Computed values

F<sub>2</sub> on O-precovered W(110) (half monolayer, threefold hollows, 2×1 periodicity) (coverage 0.88 per nm², reacted: split into 2 × F (on W), 1 F-F bond opened) was studied in rev-vdW-DF2, where its shortest F-W bond length between adsorbate and surface equals 2.12 Å.